- Al2Ga6Ca (Immm, no. 71): DFT-r2SCAN reflectance at a wavelength of 450 nm 73 %, reflectance at a wavelength of 550 nm 70 %, reflectance at a wavelength of 633 nm 67 %, reflectance at a wavelength of 650 nm 66 %
- SnZnNb6 (Cmmm, no. 65): DFT-r2SCAN reflectance at a wavelength of 450 nm 55 %, reflectance at a wavelength of 550 nm 61 %, reflectance at a wavelength of 633 nm 61 %, reflectance at a wavelength of 650 nm 61 %
- Ga8AuMg2 (P4/mmm, no. 123): DFT-r2SCAN reflectance at a wavelength of 450 nm 83 %, reflectance at a wavelength of 550 nm 82 %, reflectance at a wavelength of 633 nm 82 %, reflectance at a wavelength of 650 nm 82 %
- SnIn2Pd5 (I4/mmm, no. 139): DFT-r2SCAN reflectance at a wavelength of 450 nm 42 %, reflectance at a wavelength of 550 nm 47 %, reflectance at a wavelength of 633 nm 58 %, reflectance at a wavelength of 650 nm 61 %
- CuZr (Pnma, no. 62): DFT-r2SCAN reflectance at a wavelength of 450 nm 45 %, reflectance at a wavelength of 550 nm 54 %, reflectance at a wavelength of 633 nm 56 %, reflectance at a wavelength of 650 nm 56 %
- SnGaMg (P-1, no. 2): DFT-r2SCAN reflectance at a wavelength of 450 nm 67 %, reflectance at a wavelength of 550 nm 74 %, reflectance at a wavelength of 633 nm 75 %, reflectance at a wavelength of 650 nm 75 %
- LaNi2SnSb (P4/nmm): DFT-r2SCAN reflectance at a wavelength of 450 nm 38 %, reflectance at a wavelength of 550 nm 47 %, reflectance at a wavelength of 633 nm 50 %, reflectance at a wavelength of 650 nm 50 %
- rutile iridium oxide: DFT-r2SCAN reflectance at a wavelength of 450 nm 16 %, reflectance at a wavelength of 550 nm 13 %, reflectance at a wavelength of 633 nm 22 %, reflectance at a wavelength of 650 nm 24 %